Computed values

Crystal	System	Functional	Remark	R(Ge-H) in the transition-state geometry, new bond [angstrom]	R(Ge-Ge) in the transition-state geometry, bond broken [angstrom]	d(Ge–H) at the TS (bond cleaved) [angstrom]	Lower bound on ν‡ (imaginary mode, absolute value) [1/cm]
H/Si(001)-(2×1), H-covered everywhere but the reaction site	reaction Ge2H5* → GeH* + GeH4(g) (elimination from an adsorbed fragment; the group's GeH3 leaves with one of its own H atoms) at the two atoms of one dimer (Si-Ge2H5 and Si-H), periodic surface cell, 2.36 nm²	r²SCAN+rVV10	the saddle covers only part of the step	1.80	2.56	1.74	243